Simulation summary

| compound | symmetry | functional | result |
|---|---|---|---|
| orthorhombic CrCuSrF₇ | Imma | hybrid DFT (HSE06) | calculated bandgap 4.25 eV |
| rhombohedral Fe₉Ge₃O₁₆ | R3m | DFT (r2SCAN) | ΔE_f -1.58 eV/atom |
| monoclinic Ni₅O₆ | C2/m | r2SCAN+U | ρ 6.12 g/cm³ |
| Cs4PtCrSe4 | P21 | DFT (PBE) | magnetic moment per atom 0.00 Bohr magnetons per atom |
| cubic CoF₄ | I4̄3m | DFT (r2SCAN) | ΔE_f -1.76 eV/atom |
| monoclinic CoNi₄Li₃O₈ | C2/m | DFT (r2SCAN) | mean atomic volume 8.4 A^3/atom |
| cubic Rb₃SbSe₃ | P2₁3 | HSEsol | calculated E_g (direct) 3.18 eV; ρ 3.95 g/cm³; E_hull (compound itself excluded from the hull) -86 meV atom⁻¹ |
| orthorhombic FeMnRbS₃ | C222₁ | DFT (r2SCAN) | ρ 3.24 g/cm³; E_hull (compound itself excluded from the hull) 34 meV atom⁻¹; E_coh 3.96 eV/atom |
| KAs2Te | P21/m | hybrid DFT (HSE06) | calculated E_g (direct) 1.58 eV; calculated band-gap energy (incl. SOC) 1.39 eV |
| monoclinic Al₃PSe₃ | Pm | DD-RSH-CAM with spin-orbit coupling | calculated bandgap 2.48 eV |
| monoclinic HgAgLiO₂ | Cc | DFT (r2SCAN) | ΔE_f -0.79 eV/atom |
| monoclinic HfCs₂S₃ | C2/m | r2SCANh | calculated E_g (direct) 3.04 eV; calculated band-gap energy (incl. SOC) 3.03 eV; ρ 3.94 g/cm³; E_hull (compound itself excluded from the hull) 90 meV atom⁻¹ |